DFT results

Nb2NiGa3 (space group P63/mmc) by DFT (r2SCAN) -> closest Ni–Ga contact distance 2.45 Å, shortest Nb–Nb bond length 2.82 Å
Rb2TlCrF6 (space group Fm-3m) by r2SCAN+U -> energy above the convex hull 18 meV/atom, theoretical density 4.88 g/cm3, spin-orbit-corrected formation energy per atom -2.846 eV per atom